Q: What does r2SCAN give for a substitutional strontium impurity at the calcium site (next to 10 Ag and 8 Zn) in Ca2Ag5Zn5 [#47] (1 out of 4)?
A: The substitution energy is 0.03 eV.